{"formula": "SnSHCl", "sg": "R3m", "xc": "PET-OMAD-S (machine-learned potential)", "remark": "doubtful: it includes the strain energy of another functional's geometry", "ΔE_f [eV atom⁻¹]": -0.07}
{"formula": "CoNiCu3", "sg": "Fmm2", "case": "Fmm2 order", "xc": "r²SCAN", "ΔE_f [eV atom⁻¹]": 0.04}
{"formula": "SrMoPO2", "sg": "P4/mmm", "xc": "r²SCAN", "ΔE_f [eV atom⁻¹]": -1.68}
{"formula": "Sn2GePb", "sg": "P-6m2", "xc": "PET-OMAD-S (machine-learned potential)", "ΔE_f [eV atom⁻¹]": 0.13}
{"formula": "Co₆TiTa", "sg": "I4mm", "xc": "GGA-PBEsol", "ΔE_f [eV atom⁻¹]": -0.23}
{"formula": "Bi₃PtRh₄La₂", "sg": "P-4m2", "xc": "r²SCAN", "ΔE_f [eV atom⁻¹]": -0.59}
{"formula": "Zn₂Ba₃Ge₂", "sg": "Immm", "xc": "r²SCAN", "ΔE_f [eV atom⁻¹]": -0.54}
{"formula": "PtMnO₄", "sg": "C2/m", "xc": "rev-vdW-DF2", "ΔE_f [eV atom⁻¹]": -1.15}
{"formula": "BiSn₂Cu₆Ni₃", "sg": "P3m1", "xc": "rVV10", "remark": "doubtful: it includes the strain energy of another functional's geometry", "ΔE_f [eV atom⁻¹]": 0.12}
{"formula": "Cd₂BaTl₂Se₄", "sg": "C2/m", "xc": "PET-OMat-S (machine-learned potential)", "ΔE_f [eV atom⁻¹]": -0.81}
{"formula": "CrNbP", "sg": "P-62m", "xc": "HSE", "remark": "doubtful: it includes the strain energy of another functional's geometry", "ΔE_f [eV atom⁻¹]": -0.52}
{"formula": "ZnTiSc₂N", "sg": "P4/mmm", "xc": "LDA", "ΔE_f [eV atom⁻¹]": -1.11}
{"formula": "PtRuTaMg", "sg": "F-43m", "xc": "HSE", "ΔE_f [eV atom⁻¹]": -0.61}
{"formula": "InLaBi₂O₆", "sg": "R3", "xc": "WC", "remark": "doubtful: it includes the strain energy of another functional's geometry", "ΔE_f [eV atom⁻¹]": -1.84}
{"formula": "Rh₂ScYTe₂", "sg": "P-4m2", "xc": "LDA", "ΔE_f [eV atom⁻¹]": -1.15}
{"formula": "SnSi₂O₆", "sg": "C222", "case": "33% unlike-species pairs, P2 ordering", "xc": "LDA", "remark": "doubtful: it includes the strain energy of another functional's geometry", "ΔE_f [eV atom⁻¹]": -2.40}
{"formula": "Zr₂VSSe₅", "sg": "Cm", "xc": "rev-vdW-DF2", "ΔE_f [eV atom⁻¹]": -1.15}
{"formula": "ZnCu₂O₄", "sg": "I4₁/a", "xc": "rev-vdW-DF2", "remark": "doubtful: it includes the strain energy of another functional's geometry", "ΔE_f [eV atom⁻¹]": -0.85}
{"formula": "Al₅Ga₂As₄Sb₃", "sg": "R3m", "xc": "r²SCAN", "ΔE_f [eV atom⁻¹]": -0.40}
{"formula": "BiLa₂Na₂Cl₅", "sg": "I4/mmm", "xc": "r2SCAN+rVV10", "remark": "doubtful: it includes the strain energy of another functional's geometry", "ΔE_f [eV atom⁻¹]": -1.95}
{"formula": "HfGaNaTe₄", "sg": "Cm", "xc": "AM05", "remark": "doubtful: it includes the strain energy of another functional's geometry", "ΔE_f [eV atom⁻¹]": -0.57}
{"formula": "LiSeO₂F", "sg": "P2₁/m", "xc": "GGA-PBEsol", "ΔE_f [eV atom⁻¹]": -1.57}
{"formula": "VTaMnGe", "sg": "F-43m", "xc": "RPA@PBEsol", "remark": "doubtful: it includes the strain energy of another functional's geometry", "ΔE_f [eV atom⁻¹]": 0.03}
{"formula": "Na₂GeSSe₂", "sg": "Cmc2₁", "xc": "vdW-DF", "remark": "doubtful: it includes the strain energy of another functional's geometry", "ΔE_f [eV atom⁻¹]": -0.88}